{"compound": "bare TiN(100) surface", "system": "reaction Mo(cht)(CO)3 → C10H7MoO3* + H* (by C-H scission, on the surface's metal atoms; Mo(cht)(CO)3 = tricarbonyl(cycloheptatriene)molybdenum) at a full inhibitor layer of 3-hexyne (bound by hexyne → C6H9* + ½ H2; 2.8 per nm²), less one molecule per cell,, surface cell area 1.78 nm²", "method": "optB88-vdW//r²SCAN+rVV10", "remark": "not checked against measurements; from a constrained structure, not a true saddle; its electronic state is in doubt; other bonds change too", "reaction barrier from the adsorbed state [eV]": 1.62}
{"compound": "amorphous HfO2 with 6.7 OH per nm²", "system": "reaction O-H* + SiH3Cl → O-SiH3* + HCl, 1.19 nm² cell", "method": "r²SCAN+rVV10", "remark": "this method missed its lab check on barriers; a lower path may exist; one patch of a glass that a learned potential made; other bonds change too", "reaction barrier from the adsorbed state [eV]": 0.93, "ΔE‡ relative to the separated reactants [eV]": 0.25}